r²SCAN ΔSCF predicts that the O-Sn pair (O_As–Sn_Ga) in gallium(III) arsenide (GaAs) (charge 0, atom: Sn with 3 As at 2.67 Å and 1 O at 2.99 Å, part of the defect) (remark: such values missed their lab check, which had only other elements; one k-point can split like atoms by about 0.3 eV) has a Sn 3d core-level shift with respect to Sn_Ga in the +1 charge state of -1.18 eV, an initial-state term of ΔE_B(Sn 3d) (reference: Sn on the Ga site, defect charge +1) of -1.19 eV and a final-state contribution to the Sn 3d core-level shift relative to Sn on the Ga site in charge state +1 of 0.01 eV.